Calculated properties

compound & symmetry & functional & average volume per atom [Å3/atom] \\
\hline
PbGe & No. 25 & DFT (PBEsol) & 31.6 \\